First-principles data

When the initial uptake of tetrakis(dimethylamido)hafnium with no inhibitor on Si0.5Ge0.5(100), with OH on each dimer's Si and H on its Ge, on alternate sides of the row versus amorphous HfO2 with 6.7 OH per nm² (precursor at 10 Pa) is calculated with transition-state theory on ωB97M-V//r²SCAN+rVV10 (no better than guessing on published processes) (remark: r2SCAN+rVV10 missed its lab check on sticking probabilities; first steps on ideal surfaces, not a film's selectivity; one patch of a glass that a learned potential made; this approach missed its lab check on selectivity; uptake on hydroxylated SiGe may be too high), the uptake rate ratio, hydroxylated SiGe versus HfO2 (log10), at 150 °C is 0.0, the uptake rate ratio, hydroxylated SiGe versus HfO2 (log10), at 250 °C is 0.0 and the uptake rate ratio, hydroxylated SiGe versus HfO2 (log10), at 350 °C is 0.0.